Computed values

formula; symmetry; method; calculated E_gap [eV]
F6HK; C2/m, no. 12; HSE06; 4.9